ordered Sn0.5Si0.5O2 (010) surface in Cmmm, 6.4 Å film; DFT-PBEsol; E_vac − E_VBM: 7.6 eV
1T-SnSe2 in P-3m1, sheet, 1 layer; HSEsol; E_vac − E_VBM: 6.5 eV
HfNI, sheet; DFT-PBE; E_vac − E_VBM: 5.1 eV
GaAl2As3 (010) surface in Imm2, 6.1 Å film; DFT-PBE; E_vac − E_VBM: 5.2 eV